1. a-InGaZnO4, 24 Zn atoms, defect-free, quenched sample 4: HSE06 on r2SCAN geometries (remark: such values missed their lab check; a learned potential made the glass) mean size of the quadrupole coupling C_Q of ⁶⁷Zn (over all) 24.3 MHz, mean size of the quadrupole coupling C_Q of ⁶⁷Zn (over the 21 bonded to 4 O) 23.2 MHz
2. amorphous InGaZnO_x (In/Ga/Zn molar ratio 1/3/6), 42 Zn atoms, defect-free, quenched sample 3: LAK on r2SCAN geometries (remark: such values missed their lab check; a learned potential made the glass) mean size of the quadrupole coupling C_Q of ⁶⁷Zn (over all) 25.0 MHz, mean size of the quadrupole coupling C_Q of ⁶⁷Zn (over the 36 bonded to 4 O) 22.7 MHz, mean size of the quadrupole coupling C_Q of ⁶⁷Zn (over the 4 bonded to 5 O) 28.8 MHz
3. amorphous InGaZnO_x (In/Ga/Zn molar ratio 2/1/1), 18 Zn atoms, defect-free, quenched sample 1: r2SCAN with semicore states (remark: such values missed their lab check; a learned potential made the glass) mean size of the quadrupole coupling C_Q of ⁶⁷Zn (over all) 21.5 MHz, mean size of the quadrupole coupling C_Q of ⁶⁷Zn (over the 13 bonded to 4 O) 21.1 MHz, mean size of the quadrupole coupling C_Q of ⁶⁷Zn (over the 4 bonded to 5 O) 13.2 MHz
4. amorphous In-Ga-Zn oxide (In:Ga:Zn = 1:2:1), 18 Zn atoms, defect-free, quenched sample 2: LAK on r2SCAN geometries (remark: such values missed their lab check; a learned potential made the glass) mean size of the quadrupole coupling C_Q of ⁶⁷Zn (over all) 22.0 MHz, mean size of the quadrupole coupling C_Q of ⁶⁷Zn (over the 11 bonded to 4 O) 20.3 MHz, mean size of the quadrupole coupling C_Q of ⁶⁷Zn (over the 7 bonded to 5 O) 24.7 MHz
5. a-InZnO (In:Zn = 1:3), defect-free: LAK on r2SCAN geometries (remark: such values missed their lab check; a learned potential made the glass) mean size of the quadrupole coupling C_Q of ⁶⁷Zn (highest of 4 quenched samples) 21.5 MHz, scatter (1σ) of the mean size of the quadrupole coupling C_Q of ⁶⁷Zn (over 4 quenched samples) 0.6 MHz
6. amorphous InGaZnO_x (In/Ga/Zn molar ratio 1/1/2), 36 Zn atoms, defect-free, quenched sample 2: HSE06 on r2SCAN geometries (remark: such values missed their lab check; a learned potential made the glass) mean size of the quadrupole coupling C_Q of ⁶⁷Zn (over all) 24.3 MHz, mean size of the quadrupole coupling C_Q of ⁶⁷Zn (over the 29 bonded to 4 O) 24.2 MHz, mean size of the quadrupole coupling C_Q of ⁶⁷Zn (over the 5 bonded to 5 O) 17.5 MHz
7. a-InZnO (In:Zn = 1:1), 36 Zn atoms, defect-free, quenched sample 1: LAK on r2SCAN geometries (remark: such values missed their lab check; a learned potential made the glass) mean size of the quadrupole coupling C_Q of ⁶⁷Zn (over all) 23.0 MHz, mean size of the quadrupole coupling C_Q of ⁶⁷Zn (over the 33 bonded to 4 O) 22.9 MHz, mean size of the quadrupole coupling C_Q of ⁶⁷Zn (over the 3 bonded to 5 O) 23.5 MHz
8. amorphous InGaZnO_x (In/Ga/Zn molar ratio 2/3/1), 12 Zn atoms, defect-free, quenched sample 1: HSE06 on r2SCAN geometries (remark: such values missed their lab check; a learned potential made the glass) mean size of the quadrupole coupling C_Q of ⁶⁷Zn (over all) 22.1 MHz, mean size of the quadrupole coupling C_Q of ⁶⁷Zn (over the 5 bonded to 4 O) 26.2 MHz, mean size of the quadrupole coupling C_Q of ⁶⁷Zn (over the 6 bonded to 5 O) 18.5 MHz
9. amorphous InGaZnO_x (In/Ga/Zn molar ratio 2/1/2), 28 Zn atoms, defect-free, quenched sample 1: r2SCAN with semicore states (remark: such values missed their lab check; a learned potential made the glass) mean size of the quadrupole coupling C_Q of ⁶⁷Zn (over all) 24.8 MHz, mean size of the quadrupole coupling C_Q of ⁶⁷Zn (over the 21 bonded to 4 O) 23.5 MHz, mean size of the quadrupole coupling C_Q of ⁶⁷Zn (over the 6 bonded to 5 O) 23.6 MHz
10. amorphous InGaZnO_x (In/Ga/Zn molar ratio 5/1/3), 24 Zn atoms, defect-free, quenched sample 3: r2SCAN with semicore states (remark: such values missed their lab check; a learned potential made the glass) mean size of the quadrupole coupling C_Q of ⁶⁷Zn (over all) 20.2 MHz, mean size of the quadrupole coupling C_Q of ⁶⁷Zn (over the 20 bonded to 4 O) 21.0 MHz, mean size of the quadrupole coupling C_Q of ⁶⁷Zn (over the 4 bonded to 5 O) 16.2 MHz
11. a-GaZnO (Ga:Zn = 2:1), 24 Zn atoms, defect-free, quenched sample 2: r2SCAN (remark: such values missed their lab check; a learned potential made the glass) mean size of the quadrupole coupling C_Q of ⁶⁷Zn (over all) 25.2 MHz, mean size of the quadrupole coupling C_Q of ⁶⁷Zn (over the 18 bonded to 4 O) 24.4 MHz, mean size of the quadrupole coupling C_Q of ⁶⁷Zn (over the 5 bonded to 5 O) 20.8 MHz
12. amorphous InGaZnO_x (In/Ga/Zn molar ratio 3/1/2), 24 Zn atoms, defect-free, quenched sample 3: r2SCAN (remark: such values missed their lab check; a learned potential made the glass) mean size of the quadrupole coupling C_Q of ⁶⁷Zn (over all) 23.9 MHz, mean size of the quadrupole coupling C_Q of ⁶⁷Zn (over the 18 bonded to 4 O) 24.1 MHz, mean size of the quadrupole coupling C_Q of ⁶⁷Zn (over the 5 bonded to 5 O) 19.2 MHz
13. amorphous InGaZnO_x (In/Ga/Zn molar ratio 4/2/3), 24 Zn atoms, defect-free, quenched sample 1: r2SCAN with semicore states (remark: such values missed their lab check; a learned potential made the glass) mean size of the quadrupole coupling C_Q of ⁶⁷Zn (over all) 20.0 MHz, mean size of the quadrupole coupling C_Q of ⁶⁷Zn (over the 18 bonded to 4 O) 20.0 MHz, mean size of the quadrupole coupling C_Q of ⁶⁷Zn (over the 5 bonded to 5 O) 13.8 MHz
14. amorphous InGaZnO_x (In/Ga/Zn molar ratio 2/2/1), 14 Zn atoms, defect-free, quenched sample 7: HSE06 on r2SCAN geometries (remark: such values missed their lab check; a learned potential made the glass) mean size of the quadrupole coupling C_Q of ⁶⁷Zn (over all) 21.1 MHz, mean size of the quadrupole coupling C_Q of ⁶⁷Zn (over the 11 bonded to 4 O) 19.0 MHz
15. amorphous InGaZnO_x (In/Ga/Zn molar ratio 2/1/3), 36 Zn atoms, defect-free, quenched sample 2: HSE06 on r2SCAN geometries (remark: such values missed their lab check; a learned potential made the glass) mean size of the quadrupole coupling C_Q of ⁶⁷Zn (over all) 20.0 MHz, mean size of the quadrupole coupling C_Q of ⁶⁷Zn (over the 26 bonded to 4 O) 20.3 MHz, mean size of the quadrupole coupling C_Q of ⁶⁷Zn (over the 9 bonded to 5 O) 19.3 MHz